r2SCAN-D4//PBE0-D3(BJ) run on gas-phase reaction OCHNCO → NCHO + CO (remark: not checked against measurements) finished: 298 K enthalpy of reaction = 378.9 kJ/mol
RPBE//rev-vdW-DF2 run on the reaction H2* → 2 H* on Mo(110) precovered with 2.3 (Cp) per nm², 1.75 nm² cell (remark: not checked against measurements; an adsorbed state may be short-lived) finished: energy change of the surface reaction, each species adsorbed on its own = -0.99 eV
r²SCAN run on monoclinic HfO2 (P2_1/c, No. 14), Sn_{Hf}-O_{i} pair, O site (3 × Hf, 2.04–2.14 Å), q = 0 finished: Bader effective charge of an individual O atom at a distance of 2.7 Å from the defect center = -1.27 e, Bader effective charge of an individual O atom at a distance of 2.9 Å from the defect center = -1.28 e, Bader effective charge of an individual O atom at a distance of 3.3 Å from the defect center = -1.33 e, average partial charge from Bader analysis of 3 oxygen atoms 3.4 Å away from the defect center = -1.35 e, Bader effective charge of an individual O atom at a distance of 3.8 Å from the defect center = -1.28 e, Bader effective charge of an individual Hf atom at a distance of 4.1 Å from the defect center = 2.65 e
harmonic transition-state theory on r2SCAN+rVV10//rev-vdW-DF2 run on reaction Ti(CH3CH(CH3)O)3(NH3)* → Ti(CH3CH(CH3)O)3(NH2)* + H* on N/Ti-terminated TiN(100) (remark: the same calculation in rev-vdW-DF2 missed its lab check on barriers) finished: log10 of the forward rate coefficient in s⁻¹ at 200 °C = 7.5, log10 of the forward rate coefficient in s⁻¹ at 300 °C = 8.3, log10 of the forward rate coefficient in s⁻¹ at 400 °C = 8.9, log10(k_rev/s⁻¹) at 300 °C, per site at unit coverages = -1.0
HSE run on dangling bond on an N atom bonded to three Ga, near SiO2/polar-Al0.25Ga0.75N interfaces, 1.0 Å into the Al0.25Ga0.75N from interface 2, the N face, (000-1), of Al0.25Ga0.75N against SiO2, total charge 0, reaction: N• + H2 → N-H + H (remark: one path at one site in one model; not checked against measurements) finished: forward activation energy = 0.39 eV, barrier height for the reverse reaction = 0.98 eV, energy change of the reaction (products minus reactants) = -0.59 eV
r2SCAN with HSE06 band edges run on wurtzite ZnO, point defect Pt_{i}, Δμi = 0 for all elements, relative to the elemental phases (remark: a lower state may be missing; not checked against measurements) finished: formation energy with the Fermi level at midgap = 4.62 eV, preferred defect charge q with the electron chemical potential at mid-gap = 2 e
B2GP-PLYP-D3(BJ)//ωB97X-D3(BJ) run on the gas-phase dissociative ionization e⁻ + SiF2(OH)2 → SiF(OH)2⁺ + F + 2 e⁻ (remark: not checked against measurements) finished: thermochemical reaction threshold ΔE(0 K) = 14.38 eV
rev-vdW-DF2 run on solid Zr(C5H4SiMe3)(C7H7) (C5H4SiMe3 has SMILES C[Si](C)(C)c1cc[cH-]c1, C7H7 has SMILES C1=CC=C[CH-]C=C1), crystal of discrete molecules packed in P21/c, 4 f.u. in the primitive cell (remark: this method missed its lab check on differences between like compounds) finished: vibrational zero-point energy of the vapour relative to the solid = -4.0 kJ/mol